DFT results

SevenNet-0 (machine-learned potential) predicts that Cs2NaAuCl6 (I4/mmm) (at 6 GPa) has an average volume per atom of 25.8 A^3/atom. DFT-PBEsol gives InGaAlP3 (P3m1) (remark: doubtful) a static dielectric constant of 12.5. PET-OMat-S (machine-learned potential) gives Al2Pb (Fm-3m) a heat of formation of 0.46 eV/atom. DFT-PBE gives orthorhombic Cd$_{5}$SSe$_{3}$Te (Imm2, No. 44) a heat of formation of -0.59 eV/atom.